Calculated properties

- the reaction cyclo[CH(SiI2)CHCHCHCH]* → (Cp)* + SiI2* on Si-terminated Mo3Si(110): r2SCAN+rVV10//rev-vdW-DF2 (remark: not checked against measurements) ΔrE for separately adsorbed species 0.40 eV
- one Rh atom on free-standing monolayer h-BN with a single B vacancy, at 4% biaxial tension: HSE06+rVV10 on r2SCAN+rVV10 geometries (remark: not checked against measurements; leaving the opening costs more) ΔE‡ for passage through the sheet, relative to the landing site 1.57 eV
- amorphous InGaZnO4 with a low mass density of 4.75 g cm⁻³, Ga atom (bonded to 4 O; 3.51 Å from the defect) at an O vacancy holding one H (charge -1; as H on metal; the missing O was bonded to 2 Ga and 1 Zn; nearest metals Zn at 1.7 Å, Ga at 1.7 Å, Ga at 2.9 Å, Ga at 3.5 Å and In at 3.8 Å): r2SCAN (remark: such values missed their lab check; a learned potential made the glass; metals trap two of the electrons, and in HSE06 such forms are almost never as stable as charge +1) ⁷¹Ga quadrupole coupling C_Q (eQV_zz/h) 10.5 MHz, electric field gradient asymmetry parameter 0.87
- Y dissolved interstitially in amorphous silicon nitride SiN:H with 20% H, charge +2, mean over cells' lowest sites: r2SCAN (remark: the glass is a bond-switching model; charge or spin leaves the guest in some cells) Bader charge on the Y atom 2.17 e, net spin moment 1 μB
- TiN(100) (clean surface), surface Ti atom (bonded to 5 N, and to C of the adsorbate; 0.1 Å below the adsorbate-free surface's top heavy atom) beside intact adsorbed GaEt3, coverage 0.86 per nm²: RPBE ΔSCF on r2SCAN+rVV10 geometries (remark: its lab check passed, but had no case like this; its calibration, in a metal, may not carry over) Ti 2p3/2 core-level binding energy relative to EF (calibrated against one experimental peak) 454.81 eV
- the reaction Mo(NH3)F6* → MoF6* + NH3* on Mo/N-terminated β-Mo2N(001): rev-vdW-DF2 (remark: this method missed its lab check) Ea from the adsorbed reactant 0.98 eV
- gas-phase reaction ZnHI → ZnI + H: PBE0-D3(BJ) bond dissociation enthalpy at 298 K 304.9 kJ/mol, reaction entropy at 298 K and 1 bar 115 J/(mol K)
- a Ge dangling bond (backed by three Ge) near the interface of HfO2 on Ge(001), 0.6 Å into the Ge from interface 2, the lower (001) face of Ge against HfO2: r2SCAN (remark: one site in one model; shallow levels aren't counted) q for all EF within the Ge band gap -1 e
- hydroxylated m-ZrO2(-111) at a bridging OH coverage of 4.5 nm⁻², N atom (in C9H17N2O3Zr; bonded to 2 C and Zr, and to Zr of the surface; one of 2 alike) of the adsorbed product of the step O-Zr(C5H5)(NMe2)2* + O3 → O-Zr(NMe2)2(C5H5O3)* (earlier: ZrCp(NMe2)3 binds at O-H and loses NMe2 as HNMe2), coverage 0.75 per nm²: HSE06 ΔSCF on r2SCAN+rVV10 geometries (remark: its lab check passed, but had no case like this; the product may have lower forms) N 1s BE (vs. E_vac of the adsorbate-free surface, one-point calibration to experiment) 402.68 eV
- amorphous HfO2 with 6.7 OH per nm², reaction MoCl5 → MoCl4* + Cl* at a full inhibitor layer of ethanol (bound by EtOH + OH* → C2H5O* + H2O; 5.9 per nm²), 1.19 nm² cell: HSE06-D3(BJ)//r2SCAN+rVV10 (remark: not checked against measurements; a product has no bond to the surface, and might desorb; a surface atom is drawn up, over an unknown barrier; one patch of a glass that a learned potential made) ΔEr for forming the adsorbed products from the non-interacting reactants -1.60 eV
- quartz (SiO2) in P3221, trigonal, V_O–Mg_Si pair, charge +1, spin 1/2, about C1 symmetry, nucleus: O with 1 Si at 1.57 Å and 1 Mg at 1.80 Å, 2.82 Å from the atom with the most spin: r2SCAN on HSE06 geometries (remark: HSE06, which gave the structure, may spread the hole too far; in a test radical the isotropic part was over 25% off the all-electron value) a_iso(¹⁷O) -19.7 MHz, A_dip(¹⁷O) (A∥ = A_iso + 2A_dip) -17.2 MHz
- N on O's site in amorphous In2O3, Fermi level at the conduction band minimum, against ½N2 and ½O2: HSE06 (remark: a learned potential made the glass; not checked against measurements, and a related check on crystals missed; a single hole may be bound too weakly) site-to-site standard deviation of the formation energy in charge state 0 0.28 eV
- solid form of Ga(C5H11N)Cl3 containing the C5H11N moiety (SMILES C1CCNCC1), molecular crystal, space group P-1, 2 formula units per primitive cell: r2SCAN+rVV10//rev-vdW-DF2 (remark: the same calculation in rev-vdW-DF2 missed its lab check on differences between like compounds; melting and decomposition are ignored) log₁₀(P_sat/Pa) at 25 °C -4.4, log₁₀(P_sat/Pa) at 125 °C 0.5, log₁₀(P_sat/Pa) at 175 °C 2.1, log₁₀(P_sat/Pa) at 225 °C 3.4, temperature at which the vapour pressure of the solid reaches 1 Torr 447 K
- MoSi2, [1-10]-oriented step edge on the (110) face, C11b structure, unreconstructed, one layer high, from the vicinal (2 2 -1) surface with terraces 15.6 Å wide, third lowest-energy edge termination in PBEsol at midway chemical potentials, whose least coordinated atom is Mo with 5 neighbours, with 1 fewer Si atom per period than the crystal and its terraces would have: PBEsol E_step(unrelaxed) − E_step(relaxed) per step period 169 meV, excess broken bonds over the flat terrace per repeat unit of the step edge (bond length ≤ 3.13 Å) 4, period along the step edge 4.51 Å, step height h 2.26 Å
- Si, O_i–V_Si pair, charge +1, spin 1/2, about C2v symmetry, nucleus: Si with 3 Si at 2.32 to 2.33 Å, with the most spin, mean of 2 alike: HSE06 Voronoi atomic spin population ρ 0.326 electrons, spin-up minus spin-down s occupation in the atom's PAW sphere 0.010 electrons, l = 1 component of the spin population in the atom's PAW sphere 0.108 electrons, d-orbital spin population in the atom's PAW sphere -0.001 electrons
- SiHCl3* → SiHCl2* + Cl* on the Si-terminated C54-TiSi2(111) surface: harmonic transition-state theory on r2SCAN+rVV10//rev-vdW-DF2 (remark: the same calculation in rev-vdW-DF2 missed its lab check on barriers; an adsorbed state has a lower form, perhaps behind a barrier; a pose with a barely broken bond is lower; a lower path, on which other bonds change too, may exist) log₁₀ of the forward rate constant kf (s⁻¹) at 200 °C 4.6, log₁₀ of the forward rate constant kf (s⁻¹) at 300 °C 5.9, log₁₀ of the forward rate constant kf (s⁻¹) at 400 °C 6.8